Simulation summary

With WC, we obtain for a neutral vacant Cl site (VCl) (site 1 of 2) in Cs2NiCl5 [I4mm] (cell size N_atoms = 32) (remark: doubtful: the moment doesn't fit the electron count, so bands are partly filled on this k-mesh) a net spin moment of the cell of 3.425 μB and a largest spin moment on one atom of 0.768 μB.
With DFT (PBEsol), we obtain for the neutral Li self-interstitial (Li_i) in LiInP2O7 [P21] (cell size N_atoms = 44) a net spin moment of the cell of 1 μB and a largest spin moment on one atom of 0.239 μB.
Calculations on a Si dopant on a Bi site (SiBi) (site 1 of 3) in Bi3InSe6 [Cm] (1-in-9 replacement) with r2SCAN+D3(BJ) yield a net spin moment of the cell of 1 μB and a largest spin moment on one atom of 0.267 μB.
Calculations on a Pd dopant on an Al site (PdAl) in wurtzite AlN (1-in-36 replacement) with DFT (r2SCAN) yield a net spin moment of the cell of 3 μB and a largest spin moment on one atom of 1.180 μB.
Calculations on a Ru dopant on a Zn site (RuZn) (site 2 of 4) in 8H-ZnS [P63mc] (1-in-24 replacement) with rVV10 yield a net spin moment of the cell of 2 μB and a largest spin moment on one atom of 1.355 μB.
Calculations on a vanadium dopant on a Zr site in cubic MgZrF6 (1-in-4 replacement) with PBEsol+SOC yield a net spin moment of the cell of 1 μB, a largest spin moment on one atom of 0.957 μB and a largest orbital moment on one atom, in size of 0.499 μB.
Calculations on a Cu dopant on a Fe site (CuFe) in Li2FeBr4 [Cmmm] (1-in-4 replacement) with DFT (PBEsol) yield a net spin moment of the cell of 13 μB and a largest spin moment on one atom of 3.592 μB.
With DFT (LDA), we obtain for a W dopant on an Al site (WAl) in chalcopyrite AgAlS2 (1-in-10 replacement) a net spin moment of the cell of 1.065 μB and a largest spin moment on one atom of 0.692 μB.
Calculations on a Sb dopant on a Te site (SbTe) in ordered W0.25Mo0.75Se1.5Te0.5 [Pmm2] (1-in-4 replacement) with r2SCAN+D3(BJ) (remark: doubtful: the moment doesn't fit the electron count, so bands are partly filled on this k-mesh) yield a net spin moment of the cell of 0.896 μB and a largest spin moment on one atom of 0.151 μB.
With hybrid DFT (HSE06), we obtain for a Mn dopant on a Cu site (MnCu) in Cu2ZnGaTe4 [I-42m] (1-in-8 replacement) (remark: doubtful: the k-mesh, or the interpolation on it, may be too coarse) a net spin moment of the cell of 4.194 μB.
Calculations on a Nb dopant on a Pt site (NbPt) (site 1 of 2) in a sheet of ordered Hf0.5Ti0.5PtSe4 (1-in-4 replacement) with PBEsol+SOC yield a net spin moment of the cell of 0.998 μB, a largest spin moment on one atom of 0.330 μB and a largest orbital moment on one atom, in size of 0.007 μB.
Calculations on a Zr dopant on a Bi site (ZrBi) in Ba2LuBiO6 [R-3] (1-in-4 replacement) with DFT (r2SCAN) yield a net spin moment of the cell of 1 μB and a largest spin moment on one atom of 0.115 μB.